DFT results

DFT (LDA) predicts that SiSn (P-6m2, No. 187) (+0.8% biaxial strain parallel to (0001)) has a volume per atom of 26.5 Å³/atom.
hybrid DFT (HSE06) gives TaCu2In (Fm-3m) (+3% biaxial strain in the (110) plane) a volume per atom of 15.9 Å³/atom.
DFT-PBEsol gives TiGeO4 (C222_1, No. 20) a volume per atom of 20.5 Å³/atom.
PET-OMat-S (machine-learned potential) gives PdOsSb (F-43m, No. 216) a volume per atom of 19.1 Å³/atom.
DFT-PBEsol predicts that GaSiCN (P3m1) has a volume per atom of 10.8 Å³/atom.
DFT (LDA) predicts that PdNiSn4 (P4/mmm) (at 6 GPa) has a volume per atom of 19.6 Å³/atom.
PET-OMAD-S (machine-learned potential) predicts that Ga2In2BNP4 (Cm, No. 8) has a volume per atom of 17.9 Å³/atom.
DFT (LDA) gives InAl2AsBi2 (P3m1) a volume per atom of 29.6 Å³/atom.